Simulation summary

When Ti-alloyed polar Pca2₁ Hf0.75Zr0.25O2 with Ti on 3.12% of cation sites (stress-free, one quasi-random Hf23Zr8TiO64 cell) is calculated with r2SCAN+rVV10, the effective number of nearest neighbors of O is 3.4 and the average bond length of O is 2.129 Å.
When polar Pca2₁ HfO2 with cation-site fractions of 6.25% Y and 6.25% Nb (clamped to the polar phase's (001) plane at 0% biaxial strain, in its own lowest orientation, one quasi-random Hf28Y2Nb2O64 cell) is calculated with r2SCAN+rVV10, the effective number of nearest neighbors of O is 3.4 and the average bond length of O is 2.128 Å.
We ran r2SCAN+rVV10 on polar Pca2₁ ZrO2 with cation-site fractions of 6.25% La and 6.25% Ta (clamped to the polar phase's (001) plane at +2% biaxial strain, in its own lowest orientation, one quasi-random Zr28La2Ta2O64 cell) and found that its effective number of nearest neighbors of O is 3.2 and its average bond length of O is 2.148 Å.